Task: estimate the PBEsol+DMFT result for TiCoGe (P-62m).
Answer: max. long-lived d moment (PM state) 0.296 μ_B, instantaneous d-shell moment (maximum over sites) 1.614 μ_B and ratio of the quasiparticle effective mass to the band mass 1.419

Q: What does PBEsol+DMFT give for Nb6PtAu (Pm-3)?
A: The max. long-lived d moment (PM state) is 0.172 μ_B, the instantaneous d-shell moment (maximum over sites) is 1.746 μ_B and the ratio of the quasiparticle effective mass to the band mass is 1.134.

Q: What does PBEsol+DMFT give for PdFeOTe (P4/nmm) (at 3 GPa)?
A: The max. long-lived d moment (PM state) is 2.994 μ_B and the instantaneous d-shell moment (maximum over sites) is 3.155 μ_B.

Q: What does PBEsol+DMFT give for ordered Zn0.5Hg0.5TiO3 (R3) (-1.2% axial strain in the [0001] direction)?
A: The max. long-lived d moment (PM state) is 0.045 μ_B and the instantaneous d-shell moment (maximum over sites) is 1.173 μ_B.

Q: What does PBEsol+DMFT give for TiIrRhIn (I-4m2) (-1% (001) biaxial strain)?
A: The max. long-lived d moment (PM state) is 0.063 μ_B, the instantaneous d-shell moment (maximum over sites) is 1.523 μ_B and the ratio of the quasiparticle effective mass to the band mass is 1.097.

Task: estimate the PBEsol+DMFT result for Au3VSSe3 (R3m).
Answer: max. long-lived d moment (PM state) 0.116 μ_B and instantaneous d-shell moment (maximum over sites) 1.782 μ_B

Task: estimate the PBEsol+DMFT result for La2NiGa (P4/mmm).
Answer: max. long-lived d moment (PM state) 0.131 μ_B, instantaneous d-shell moment (maximum over sites) 1.029 μ_B and ratio of the quasiparticle effective mass to the band mass 1.155

Task: estimate the PBEsol+DMFT result for ordered Hf0.5Zr0.5Co2 (F-43m).
Answer: max. long-lived d moment (PM state) 0.240 μ_B, instantaneous d-shell moment (maximum over sites) 1.477 μ_B and ratio of the quasiparticle effective mass to the band mass 1.416

Task: estimate the PBEsol+DMFT result for In2CoNiSb2 (R3m) (-1% biaxial strain in the (10-10) plane).
Answer: max. long-lived d moment (PM state) 0.118 μ_B, instantaneous d-shell moment (maximum over sites) 1.346 μ_B and ratio of the quasiparticle effective mass to the band mass 1.228

Q: What does PBEsol+DMFT give for MoRh2Zn (I4/mmm)?
A: The max. long-lived d moment (PM state) is 0.275 μ_B, the instantaneous d-shell moment (maximum over sites) is 1.795 μ_B and the ratio of the quasiparticle effective mass to the band mass is 1.226.

Task: estimate the PBEsol+DMFT result for Sc4TiVPd6 (C2/m).
Answer: max. long-lived d moment (PM state) 3.323 μ_B and instantaneous d-shell moment (maximum over sites) 3.523 μ_B

Task: estimate the PBEsol+DMFT result for CaCoGeSi2 (I4mm).
Answer: max. long-lived d moment (PM state) 0.076 μ_B, instantaneous d-shell moment (maximum over sites) 1.298 μ_B and ratio of the quasiparticle effective mass to the band mass 1.104

Q: What does PBEsol+DMFT give for 2H-MoTe2 (P63/mmc) (+0.75% uniaxial strain along [1-100])?
A: The max. long-lived d moment (PM state) is 0.000 μ_B and the instantaneous d-shell moment (maximum over sites) is 1.794 μ_B.

Q: What does PBEsol+DMFT give for Cu2MnSiSe4 (Fmm2)?
A: The max. long-lived d moment (PM state) is 4.770 μ_B and the instantaneous d-shell moment (maximum over sites) is 4.795 μ_B.

Task: estimate the PBEsol+DMFT result for HfMoP (P-62m) (on the lattice of HfTiP).
Answer: max. long-lived d moment (PM state) 0.108 μ_B, instantaneous d-shell moment (maximum over sites) 1.714 μ_B and ratio of the quasiparticle effective mass to the band mass 1.092

Task: estimate the PBEsol+DMFT result for Zr2Nb2CB3 (Cmmm).
Answer: max. long-lived d moment (PM state) 0.019 μ_B, instantaneous d-shell moment (maximum over sites) 1.647 μ_B and ratio of the quasiparticle effective mass to the band mass 1.024

Task: estimate the PBEsol+DMFT result for MnVCo6Al4 (I4/mmm).
Answer: max. long-lived d moment (PM state) 3.325 μ_B and instantaneous d-shell moment (maximum over sites) 3.534 μ_B

Task: estimate the PBEsol+DMFT result for baddeleyite-type TiO2 (P21/c).
Answer: max. long-lived d moment (PM state) 0.000 μ_B and instantaneous d-shell moment (maximum over sites) 1.162 μ_B

Q: What does PBEsol+DMFT give for ordered Ti0.5Hf0.5 (Pmma)?
A: The max. long-lived d moment (PM state) is 0.140 μ_B, the instantaneous d-shell moment (maximum over sites) is 1.639 μ_B and the ratio of the quasiparticle effective mass to the band mass is 1.131.

Q: What does PBEsol+DMFT give for Cs2CuPbF6 (Fm-3m) (cell parameters taken from Cs2AgPbF6)?
A: The max. long-lived d moment (PM state) is 0.966 μ_B and the instantaneous d-shell moment (maximum over sites) is 0.984 μ_B.

Q: What does PBEsol+DMFT give for Fe3N (P6322)?
A: The max. long-lived d moment (PM state) is 1.532 μ_B, the instantaneous d-shell moment (maximum over sites) is 2.281 μ_B and the ratio of the quasiparticle effective mass to the band mass is 3.513.

Q: What does PBEsol+DMFT give for AuPd3 (I4/mmm)?
A: The max. long-lived d moment (PM state) is 0.116 μ_B, the instantaneous d-shell moment (maximum over sites) is 0.696 μ_B and the ratio of the quasiparticle effective mass to the band mass is 1.204.

Q: What does PBEsol+DMFT give for YTiIr2Al (I-4m2)?
A: The max. long-lived d moment (PM state) is 0.115 μ_B, the instantaneous d-shell moment (maximum over sites) is 1.566 μ_B and the ratio of the quasiparticle effective mass to the band mass is 1.045.

Q: What does PBEsol+DMFT give for ZnNiSb (F-43m)?
A: The max. long-lived d moment (PM state) is 0.038 μ_B, the instantaneous d-shell moment (maximum over sites) is 0.920 μ_B and the ratio of the quasiparticle effective mass to the band mass is 1.124.